DFT results

an O vacancy near the interface of SiO2 on the polar faces of 4H-SiC (model 3), 0.6 Å into the amorphous SiO2 from interface 2, the C face, (000-1), of 4H-SiC against SiO2, total charge 0, reaction: Si-C + H2 → Si-H + H-C
functional: r2SCAN
remark: one path at one site in one model; may include a change elsewhere in the stack; not checked against measurements
energy of the initial state with respect to the neutral site plus free H2: 0.07 eV
transition-state energy relative to the isolated neutral site and gas-phase H2: 2.82 eV
FS energy referenced to the separated reactants, neutral site and gas-phase H2: 0.57 eV

normal Si-N bond close to the Si(001)/Si3N4 interface, 1.8 Å into the amorphous Si3N4 from interface 1, total charge 0, reaction: among the atoms of Si-N + H2, a step that breaks H-H and forms Si-H, Si-H and N-H
functional: r2SCAN+rVV10
remark: one path at one site in one model; not checked against measurements
energy of the initial state with respect to the neutral site plus free H2: 0.07 eV
FS energy referenced to the separated reactants, neutral site and gas-phase H2: 1.20 eV

V_O defect in the interface region of a-ZrO2 on a-Al2O3, 0.6 Å into the amorphous ZrO2 from interface 1, total charge 0, reaction: the O vacancy + H2 → 2 H on its cations
functional: RPBE
remark: one path at one site in one model; the H2 is bound to the site; an end point may not be fully relaxed; the start is hardly a minimum; not checked against measurements
energy of the initial state with respect to the neutral site plus free H2: 0.85 eV

O vacancy near the interface of SiO2 on strain-relaxed Si0.25Ge0.75(001), 1.4 Å into the amorphous SiO2 from interface 1, total charge 0, reaction: Si-Si + H2 → Si-H + H-Si
functional: HISS
remark: one path at one site in one model; the reactants have a lower arrangement; not checked against measurements
energy of the initial state with respect to the neutral site plus free H2: 0.08 eV

an O vacancy near the interface of SiO2 on Ge(001), 0.5 Å into the amorphous SiO2 from interface 1, total charge 0, reaction: Si-Ge + H2 → Si-H + H-Ge
functional: RPBE
remark: one path at one site in one model; an end point may not be fully relaxed; may include a change elsewhere in the stack; the path dips below its start; the reactants have a lower arrangement; not checked against measurements
energy of the initial state with respect to the neutral site plus free H2: 1.23 eV